Crystal & Symmetry & System & Theory & Result \\
\hline
Zn4S3Te & Amm2 & - & hybrid DFT (HSE06) & computed band gap 1.7 eV \\
Hf2CrN & Immm & - & MN15-L & density of states within about 0.2 eV of the Fermi level 0.631 states/eV per atom; mean Fermi velocity 3.082 10⁵ m/s; spin polarisation near the Fermi level 26.02 %; largest spin moment on one atom 2.822 μB \\
YZrPt & P4/nmm & - & DFT-PBEsol & volume 24 Å³/atom \\
Zr2Hf2CoIrSi4 & C222 & in the Zr2Ta2CoIrSi4 lattice & DFT (LDA) & density of states within about 0.2 eV of the Fermi level 0.742 states/eV per atom; spin polarisation near the Fermi level -0.61 %; largest spin moment on one atom 0.268 μB \\
Al2Ga2N3P & Cm & - & SCAN+rVV10 & formation energy -0.8 eV/atom \\
Ti3Sn & P4/mmm & - & hybrid DFT (HSE06) & formation energy -0.3 eV/atom \\
nickel gallate & P-3m1 & - & vdW-DF2 & magnetic moment 0.3 μB/atom \\
GaBNP & Pmc21 & [100] axis strained uniaxially by -1.2% & HSEsol & computed band gap 1.2 eV \\
InAlO3 & R3m & - & DFT (r2SCAN) & electron effective mass 0.29 m_e \\
Y3Zn2CdIn6 & C2/m & - & optB88-vdW & density of states within about 0.4 eV of the Fermi level 0.391 states/eV per atom \\
BaPt2Zn2 & I4/mmm & applied [100]–[001] shear of +3.38% & DFT-PBEsol & lowest optical phonon at the zone centre (negative if imaginary) 60.49 cm⁻¹ \\
BaLaAg2Sb2 & P-3m1 & in the BaLaPd2Sb2 lattice & WC & density of states within about 0.2 eV of the Fermi level 0.562 states/eV per atom \\